Calculated properties

Calculations on MgRh2Ga4 [P42/mnm] with LDA yield an electronic density of states near the Fermi level (within about 0.4 eV) of 0.400 states/eV per atom.
Calculations on a Sc_Ca center (6-fold site) in Ca3Cu2 [No. 127] (1/18 substitution) with r2SCAN+SOC yield an electronic density of states near the Fermi level (within about 0.4 eV) of 0.674 states/eV per atom.
Calculations on a neutral Au_In center (site 1 of 2) in Zr4AuIn3 [No. 123] (32-atom host supercell) with LDA yield an electronic density of states near the Fermi level (within about 0.4 eV) of 0.753 states/eV per atom.
With HSE12, we obtain for Ti11Sb5 [No. 5] an electronic density of states near the Fermi level (within about 0.4 eV) of 0.535 states/eV per atom.
With PBEsol, we obtain for a C_N center in SrNiSiN [No. 129] (1/8 substitution) an electronic density of states near the Fermi level (within about 0.4 eV) of 0.349 states/eV per atom.
With rVV10, we obtain for Mg substituting for Ta (site 1 of 2) in 6R-TaS2 [R3m] (1 in 8) an electronic density of states near the Fermi level (within about 0.4 eV) of 0.436 states/eV per atom.
Calculations on a Ga_Zn center in La6CoZn2 [No. 189] (1/6 substitution) with HSE12s yield an electronic density of states near the Fermi level (within about 0.4 eV) of 1.030 states/eV per atom.
Calculations on a Ba_Cs center in CsVS3 [No. 2] (16.7% Ba doping) with r2SCAN yield an electronic density of states near the Fermi level (within about 0.4 eV) of 0.243 states/eV per atom, a spin polarization near the Fermi level of 80.71 %, a total spin moment ms of the cell of 7 μ_B and a largest local spin magnetic moment μ_spin of 1.184 μ_B.
With PBEsol, we obtain for an Al_Sn center (site 2 of 3) in ordered Sn0.6Ge0.4 [No. 22] (1/18 substitution) an electronic density of states near the Fermi level (within about 0.4 eV) of 0.131 states/eV per atom.
Calculations on Ti substituting for Zr (site 3 of 3) in Hf3Zr5N8 [R-3m] (1 in 10) with SOGGA yield an electronic density of states near the Fermi level (within about 0.4 eV) of 0.323 states/eV per atom.
Calculations on a neutral Mn_Ge center in Mn6Ge2P [No. 189] (27-atom host supercell) with PBEsol (remark: doubtful: it relaxed to a cell whose proportions differ from the given one's by over 8%) yield an electronic density of states near the Fermi level (within about 0.4 eV) of 0.968 states/eV per atom, a spin polarization near the Fermi level of 27.04 %, a total spin moment ms of the cell of 27.01 μ_B and a largest local spin magnetic moment μ_spin of 2.665 μ_B.
With r2SCAN+rVV10, we obtain for a Li_Mn center in MnFe4Co3 [No. 166] (1/4 substitution) an electronic density of states near the Fermi level (within about 0.4 eV) of 0.460 states/eV per atom, a spin polarization near the Fermi level of -32.00 %, a total spin moment ms of the cell of 73.14 μ_B and a largest local spin magnetic moment μ_spin of 3.224 μ_B.
With r2SCAN+SOC, we obtain for a neutral V_Nb center in Ta5NbC6 [No. 164] (48-atom host supercell) an electronic density of states near the Fermi level (within about 0.4 eV) of 0.289 states/eV per atom.
With PBEsol, we obtain for a neutral Si_i center in Hf2ZrNi4Si4 [No. 12] (33-atom host supercell) an electronic density of states near the Fermi level (within about 0.4 eV) of 0.408 states/eV per atom.
With PBEsol, we obtain for Sc6Al2CO [Fm-3m] an electronic density of states near the Fermi level (within about 0.4 eV) of 0.454 states/eV per atom.
With TM, we obtain for a neutral V_Cu center in CaMg8Cu4 [No. 12] (26-atom host supercell) an electronic density of states near the Fermi level (within about 0.4 eV) of 0.457 states/eV per atom.